DFT results

RPBE run on rhombohedral LaYO3 in No. 161, compare: mixture finished: volume in RPBE = 16.44 Å³ per atom, formation energy in RPBE = -3.300 eV per atom
RPBE run on hexagonal TiTa4N5 in No. 194, compare: mixture finished: volume in RPBE = 10.78 Å³ per atom, formation energy in RPBE = -1.046 eV per atom, largest moment on an atom in RPBE = 0.00 μB